DFT results

formula & system & functional & remark & result \\
\hline
bare β-Si3N4(0001) & F atom (bonded to C; F-C 1.33 Å; one of 6 alike) of intact adsorbed octafluorocyclobutane, coverage 0.67 per nm² & r2SCAN ΔSCF on r2SCAN+rVV10 geometries & not checked against measurements; the surface is metastable, as it has a lower form; at best metastable, as a reacted form is lower; less sure, as electrons probably drifted into a level that the hole pulls down & core-level F 1s binding-energy shift (relative to F bonded to C in gaseous C4F8) -0.14 eV; final-state (screening) part of the F 1s shift (relative to F bonded to C in gaseous C4F8) -0.82 eV \\
Si-terminated bare CoSi$_{2}$(111) surface (outermost trilayer Si-Co-Si) & F atom (bonded to Mo; 3.7 Å above the adsorbate-free surface's top heavy atom; one of 2 alike) of intact adsorbed MoF6, coverage 0.91 per nm² & PBEsol ΔSCF on r2SCAN+rVV10 geometries & not checked against measurements; partly dissociated, with a bond stretched by over 18%; at best metastable, as a reacted form is lower & core-level F 1s binding-energy shift (relative to F bonded to Mo in gaseous MoF6, after adding the adsorbate-free surface's work function) -4.14 eV \\
α-cristobalite SiO$_{2}$(101) with OSiMe3 and OH coverages of 2.4 and 2.4 nm⁻² & F atom (in C5H5F3O2; bonded to C; one of 3 alike) of reacted trifluoroacetylacetone (enol) (turned into C6H8F3O2 (with CH3 from the slab, on Si)), coverage 0.61 per nm² & HSE06 ΔSCF on r2SCAN+rVV10 geometries & not checked against measurements; one of several forms of this termination; other products may be lower & core-level F 1s binding-energy shift (relative to F bonded to C in gaseous Htfac) -1.38 eV \\
Si(100)-(2×1), with one F on each dimer atom & F atom (bonded to Si of the surface; one of 3 alike) of reacted NF3 (split into N (on Si) and 3 × F (on Si)), coverage 0.85 per nm² & r2SCAN ΔSCF on r2SCAN+rVV10 geometries & not checked against measurements; other products may be lower & core-level F 1s binding-energy shift (relative to F bonded to N in gaseous NF3) -1.71 eV; initial-state part of the F 1s shift (relative to F bonded to N in gaseous NF3) -0.74 eV; final-state (screening) part of the F 1s shift (relative to F bonded to N in gaseous NF3) -0.97 eV \\
bare Cu$_{2}$O (111) substrate & F atom (in C2F3O2; bonded to C; one of 3 alike) of reacted CF3COOH (split into C2F3O2 (on Cu) and H (on O)), coverage 0.81 per nm² & PBEsol ΔSCF on r2SCAN+rVV10 geometries & not checked against measurements; another termination may be more stable; the surface is metastable, as it has a lower form; includes a rearrangement of the slab; other products may be lower; less sure, as electrons probably drifted into a level that the hole pulls down & core-level F 1s binding-energy shift (relative to F bonded to C in gaseous CF3COOH) -1.72 eV \\
hydroxylated monoclinic HfO2(001), with 7.6 bridging OH per nm² & F atom (bonded to 2 Hf of the surface) of reacted MoF6 (split into F5MoO (with O from the slab, on Hf) and F (on Hf)), coverage 0.95 per nm² & PBEsol ΔSCF on r2SCAN+rVV10 geometries & not checked against measurements; other products may be lower & core-level F 1s binding-energy shift (relative to F bonded to Mo in gaseous MoF6) -2.57 eV \\
bare Pd(111) & F atom (bonded to 3 Pd of the surface) of the adsorbed product of the step WF6 → WF5* + F*, coverage 0.95 per nm² & RPBE ΔSCF on r2SCAN+rVV10 geometries & not checked against measurements; the product may have lower forms & core-level F 1s binding-energy shift (relative to F bonded to W in gaseous WF6, after adding the adsorbate-free surface's work function) -6.06 eV \\
bare TiN (100) substrate & F atom (in FS; bonded to S) of reacted SF4 (split into FS (on Ti) and 3 × F (on Ti)), coverage 0.86 per nm² & r2SCAN ΔSCF on r2SCAN+rVV10 geometries & not checked against measurements; other products may be lower & core-level F 1s binding-energy shift (relative to F bonded to S in gaseous SF4, a mean over 4 such atoms, after adding the adsorbate-free surface's work function) -6.58 eV; initial-state part of the F 1s shift (relative to F bonded to S in gaseous SF4, a mean over 4 such atoms, after adding the adsorbate-free surface's work function) -3.30 eV; final-state (screening) part of the F 1s shift (relative to F bonded to S in gaseous SF4, a mean over 4 such atoms, after adding the adsorbate-free surface's work function) -3.28 eV \\
bare Rh(111) & F atom (bonded to S; one of 2 alike) of intact adsorbed SF4, coverage 1.01 per nm² & RPBE ΔSCF on r2SCAN+rVV10 geometries & not checked against measurements & core-level F 1s binding-energy shift (relative to F bonded to S in gaseous SF4, F-S 1.56 Å, after adding the adsorbate-free surface's work function) -5.13 eV \\
C-type Y$_{2}$O$_{3}$ & complex of substitutional zirconium on the yttrium site and substitutional fluorine on the oxygen site, charge 0, on the Y site with 6 O at 2.25 to 2.33 Å, atom: F with 3 Y at 2.25 to 2.38 Å and 2 O at 2.80 to 2.86 Å, part of the defect & PBEsol ΔSCF on r2SCAN geometries & such values missed their lab check, which had only other elements; less sure, as charge may have moved towards the hole & core-level F 1s binding-energy shift (relative to F on O's site at charge +1) -0.98 eV \\